Calculated properties

| Crystal | Case | Theory | Remark | Result |
|---|---|---|---|---|
| α-cristobalite SiO2(101) with a single-silanol density of 4.9 nm⁻² | reaction O-H* + Ge(OMe)4 → O-Ge(OMe)3* + MeOH (first ligand exchange), cell area 1.63 nm² | r²SCAN+rVV10 | not checked against measurements | adsorption energy before reaction (negative if bound) -1.17 eV; reaction energy (from the separated reactants to the separated products) -0.77 eV; reaction energy (from the separated reactants to the separated products, at the best site found) -0.82 eV; reaction energy (from the separated reactants to the adsorbed products, before desorption) -1.36 eV; desorption energy of the gaseous product 0.59 eV |
| NH2/NH-terminated β-Si3N4(0001) (6.0 and 6.0 nm⁻², respectively) | reaction N-SiH2(NEt2)* + NH2 → N-SiH2(NEtCHMe)* + NH3 (hydrogen abstraction by a radical; following N-H* + SiH2(NEt2)2 → N-SiH2(NEt2)* + HNEt2; the grafted Si is bonded to one NH of the surface), cell area 1.50 nm² | HSE06-D3(BJ)//r²SCAN+rVV10 with a ωB97M-V cluster correction | not checked against measurements; no other adsorption site was searched | adsorption energy before reaction (negative if bound) 0.00 eV |
| Ge(111) whose top-layer Ge atoms each carry one H | etch step (*Ge)2GeI2 + I(g) → (*Ge)GeI3 + *Ge• (I• breaking the Ge-Ge back bond; once the site has reacted with 1 HI), 1.25 nm² supercell | r²SCAN+rVV10 | not checked against measurements; without the halogen atom's spin-orbit coupling | adsorption energy before reaction (negative if bound) -0.69 eV; reaction energy (from the separated reactants to the product, at the best site found) -0.71 eV |
| chlorine-passivated Si(100)-2×1 surface with one chlorine atom on each dimer atom | etch step Cl2(g) → Cl (on the site's neighbour Si) + Cl (on the site's own Si), with the surface's Si-Si parted (the first reaction of Cl2 near the Si-Si back bond of (*O)(*Si)(*SiCl)SiCl; O inserted in one of its back bonds), cell area 1.18 nm² | HSE06-D3(BJ)//r²SCAN+rVV10 with a ωB97M-V cluster correction | not checked against measurements | adsorption energy before reaction (negative if bound) -0.18 eV; reaction energy (from the separated reactants to the product) -2.47 eV |
| CoCl2(10-14) slab with one more CoCl2 unit | ligand transfer Cl* + H(Me2amd) → Me2amd* + HCl (Me2amd = N,N'-dimethylacetamidinate), which hands Me2amd to the added Co atom (originally bonded to 4 Cl), 1.49 nm² supercell | RPBE//r²SCAN+rVV10 | not checked against measurements | adsorption energy before reaction (negative if bound) -0.90 eV; reaction energy (from the separated reactants to the separated products) 0.27 eV; reaction energy (from the separated reactants to the adsorbed products, before desorption) 0.34 eV; desorption energy of the gaseous product -0.06 eV |
| (0001) face of 4H-SiC with one hydrogen atom bonded to every surface silicon atom | etch step (*C)3Si• + CH2F2(g) → (*C)3SiF + CH2F(g) (the dangling bond taking F from CH2F2), cell area 0.98 nm² | r²SCAN+rVV10 | not checked against measurements; on the hexagonally stacked one of this polytype's two terraces | adsorption energy before reaction (negative if bound) -0.15 eV; reaction energy (from the separated reactants to the separated products) -1.49 eV; reaction energy (from the separated reactants to the adsorbed products, before desorption) -1.64 eV; desorption energy of the gaseous product 0.15 eV |
| hydroxylated m-HfO2(-111) with 2.3 terminal and 2.3 bridging OH groups per nm² | reaction O-H* + InMe3 → O-InMe2* + CH4 (first ligand exchange), 1.31 nm² supercell | HSE06-D3(BJ)//r²SCAN+rVV10 | not checked against measurements | adsorption energy before reaction (negative if bound) -1.42 eV; reaction energy (from the separated reactants to the separated products) -1.76 eV; reaction energy (from the separated reactants to the separated products, at the best site found) -2.24 eV; reaction energy (from the separated reactants to the adsorbed products, before desorption) -2.05 eV; desorption energy of the gaseous product 0.29 eV |
| GaAs (001) (beta2(2x4) reconstruction, otherwise clean) | reaction PH3(g) + Cl* → PH2* + HCl(g) (exchange with a surface group; the molecule's H atom bonds to the surface group's Cl atom, and the rest of the molecule stays on the surface) at a surface Ga atom at the trench's edge, H on an adjacent As, 2.55 nm² surface cell | rev-vdW-DF2//r²SCAN+rVV10 | not checked against measurements | adsorption energy before reaction (negative if bound) -0.77 eV; reaction energy (from the separated reactants to the separated products) 1.19 eV; reaction energy (from the separated reactants to the separated products, at the best site found) 0.62 eV; reaction energy (from the separated reactants to the adsorbed products, before desorption) 0.74 eV; desorption energy of the gaseous product 0.45 eV |
| fluorinated TiO2(101) (anatase) bearing 5.2 terminal F/nm² and 5.2 bridging F/nm² | etch step *TiF2 + HCl(g) → *TiF2-Cl + H (on 1 O) (HCl splitting its H-Cl bond), cell area 1.16 nm² | RPBE//r²SCAN+rVV10 | not checked against measurements | adsorption energy before reaction (negative if bound) 0.07 eV; reaction energy (from the separated reactants to the product) 1.33 eV; energy of the same dissociation (from the separated reactants to its lowest product found, which may be bonded otherwise than in the equation) 1.46 eV |
| hydroxylated β-Ga2O3(010) surface (5.8 terminal OH nm⁻², 5.8 bridging OH nm⁻²) | reaction O-H* + Ga(NMe2)3 → O-Ga(NMe2)2* + HNMe2 (first ligand exchange), 1.37 nm² supercell | r²SCAN+rVV10 | not checked against measurements | adsorption energy before reaction (negative if bound) -1.96 eV; reaction energy (from the separated reactants to the separated products, at the best site found) -2.16 eV |
| (100)-(2×1) Si0.5Ge0.5 with one Cl on each dimer atom | etch step (*Si)SiCl3 + Cl(g) → *Si• + SiCl4(g) (Cl• breaking the last Si-Si back bond; once the site has reacted with 2 Cl2), site with one Si initially bonded to three Cl (2.05, 2.06, 2.06 Å) and one Si (2.46 Å), cell area 1.22 nm² | HSE06-D3(BJ)//r²SCAN+rVV10 | not checked against measurements; includes the strain of a crowded layer; one random arrangement of the alloy; without the halogen atom's spin-orbit coupling | adsorption energy before reaction (negative if bound) -0.30 eV; reaction energy (from the separated reactants to the separated products) -3.71 eV; reaction energy (from the separated reactants to the adsorbed products, before desorption) -4.12 eV |
| clean InN (10-10) | reaction NH3(g) → NH2* + H* (dissociative adsorption; NH2 goes to the In atom and H to the N atom) at two top atoms that face each other across a trough (bare In and bare N), 1.61 nm² supercell | RPBE//r²SCAN+rVV10 | not checked against measurements | adsorption energy before reaction (negative if bound) -0.90 eV; reaction energy (from the separated reactants to the product) -1.11 eV |
| otherwise H-terminated (110) face of diamond | reaction C2H2(g) → C2H2* (addition to dangling bonds; one C atom bonds to the bare site) at a bare C atom, H on an adjacent C atom, 1.07 nm² surface cell | HSE06-D3(BJ)//r²SCAN+rVV10 with a CCSD(T) cluster correction | not checked against measurements | adsorption energy before reaction (negative if bound) -0.24 eV; reaction energy (from the separated reactants to the product) -0.45 eV |
| hydroxylated h-La2O3(0001) with 10.0 OH/nm² | reaction O-H* + ZrCl4 → O-ZrCl3* + HCl (first ligand exchange), 1.20 nm² supercell | HSE06-D3(BJ)//r²SCAN+rVV10 | not checked against measurements; a more strongly bound state lies off this path; other bonds change too | adsorption energy before reaction (negative if bound) -4.04 eV |
| hydroxylated rutile SnO2(110), with 4.7 terminal OH and 4.7 bridging OH per nm² | reaction O-SnBr3* + H2O → O-SnBr2(OH)* + HBr (co-reactant's ligand exchange; following O-H* + SnBr4 → O-SnBr3* + HBr; the grafted Sn is bonded to one O and one OH of the surface), 1.29 nm² cell | HSE06-D3(BJ)//r²SCAN+rVV10 | not checked against measurements; sensitive to the slab's thickness | adsorption energy before reaction (negative if bound) -0.67 eV; reaction energy (from the separated reactants to the separated products) 0.61 eV; reaction energy (from the separated reactants to the adsorbed products, before desorption) 0.27 eV; desorption energy of the gaseous product 0.34 eV |
| clean InP(111)A-2×2 | reaction PH2C(CH3)3(g) → PHC(CH3)3* + H* (dissociative adsorption; PHC(CH3)3 goes to the In atom and H to the P atom) at two bonded surface atoms (bare In and bare P), 1.80 nm² cell | HSE06-D3(BJ)//r²SCAN+rVV10 | not checked against measurements | adsorption energy before reaction (negative if bound) -0.98 eV; reaction energy (from the separated reactants to the product) -0.86 eV |
| adsorbate-free Nb(110) | reaction W(CO)6 → W(CO)5* + CO* (dissociative adsorption), 1.23 nm² supercell | r²SCAN+rVV10 | not checked against measurements | adsorption energy before reaction (negative if bound) -7.71 eV |
| surface site with coordination number 5 on α-AlF3(01-12) | ligand transfer F* + HCl → Cl* + HF, which hands Cl to a top Al atom (originally bonded to 5 F), 1.92 nm² supercell | r²SCAN+rVV10 | not checked against measurements | adsorption energy before reaction (negative if bound) -1.11 eV |
| clean GaAs (110) | reaction AsH3(g) → AsH2* + H* (dissociative adsorption; AsH2 goes to the Ga atom and H to the Bi atom) at two bonded surface atoms (bare Ga and bare Bi), 1.35 nm² supercell | ωB97M-V//r²SCAN+rVV10 | not checked against measurements | adsorption energy before reaction (negative if bound) -0.66 eV; reaction energy (from the separated reactants to the product) -0.05 eV |
| LaF3(0001) facet | ligand transfer F* + CCl4 → Cl* + CFCl3, which hands Cl to a top La atom (originally bonded to 9 F), 1.33 nm² supercell | r²SCAN+rVV10 | not checked against measurements | adsorption energy before reaction (negative if bound) -0.56 eV |
| clean AlN(000-1)-(2×2) surface with Al adatoms | reaction N2H4(g) → N2H3* + H* (dissociative adsorption; N2H3 goes to the Al adatom and H to the N rest atom) at an adatom and the nearest rest atom (bare Al and bare N), 1.00 nm² supercell | RPBE//r²SCAN+rVV10 | not checked against measurements | adsorption energy before reaction (negative if bound) -1.54 eV; reaction energy (from the separated reactants to the product) -2.60 eV |
| hydroxylated bixbyite In2O3(111), OH_br density = 3.4 nm⁻² (br = bridging) | reaction OH* + N2H4 → NHNH2* + H2O (surface group's replacement), 1.78 nm² supercell | ωB97M-V//r²SCAN+rVV10 | not checked against measurements | adsorption energy before reaction (negative if bound) -1.38 eV; reaction energy (from the separated reactants to the separated products) -0.31 eV; reaction energy (from the separated reactants to the adsorbed products, before desorption) -0.97 eV; desorption energy of the gaseous product 0.66 eV |
| GaN(0001), 3/4 OH- and 1/4 H2O-terminated at the surface Ga atoms | reaction O-H* + SiH3(NiPr2) → O-SiH3* + HNiPr2 (first ligand exchange), 1.05 nm² supercell | rev-vdW-DF2//r²SCAN+rVV10 | not checked against measurements; the polar slab has an unscreened field | adsorption energy before reaction (negative if bound) -0.46 eV; reaction energy (from the separated reactants to the separated products, at the best site found) -0.64 eV |
| ZrO2(-111) (monoclinic phase, bare surface) | ligand transfer O* + BBr3 → O-BBr2* + Br*, which hands Br to a top Zr atom (originally bonded to 6 O), 1.33 nm² supercell | r²SCAN+rVV10 | not checked against measurements | adsorption energy before reaction (negative if bound) -3.13 eV |